DFT results

When La1 O5 Sc1 Sn1 (Pnma) is calculated with r²SCAN+rVV10, the atomic volume is 14 A^3/atom.

We ran r²SCAN+rVV10 on Au1 In1 Mg1 Se2 (P21/m) and found that its formation enthalpy is -0.8 eV/atom.